Formula & Symmetry & System & Method & Remark & Surface energy [J/m2] \\
\hline
CuPt-ordered InGaSb2 & R3m & (11-20) surface, 6.7 Å film & SevenNet-l3i5 (machine-learned potential) & - & 0.31 \\
trigonal Cd$_3$S$_2$Te (11$\bar{2}$0) & No. 164 & 4.0 Å thick layer & r²SCAN & doubtful: it includes the strain energy of another functional's geometry & 0.22 \\